PBEsol run on V4C3 (Cmmm) finished: atomic volume = 10 A^3/atom